Calculated properties

At the HLE17 level, a (010)-oriented surface of MnPdTe$_4$ (C2/m, monoclinic) (6.0 Å thick film) shows a net magnetization of 0.68 μB/atom.